Computed values

| crystal | symmetry | case | method | calculated minimum vertical band gap [eV] |
|---|---|---|---|---|
| Ga2NP | P3m1 | (11-20) slab, slab thickness = 7.1 Å | PW91 | 1.062 |